Within r2SCAN+rVV10//rev-vdW-DF2, the reaction CH3CHC(C)O* + O* → CH2CHC(C)O* + OH* on Ru(10-15) (remark: not checked against measurements) is found to have a reaction energy (each species adsorbed separately) of 0.08 eV.